Simulation summary

With ωB97X-D3(BJ), we obtain for gaseous MoCl3Br2 (name: dibromotrichloromolybdenum) a smallest Cl–Mo–Cl bond angle of 97 deg and a maximum Cl-Mo-Cl angle of 165 deg.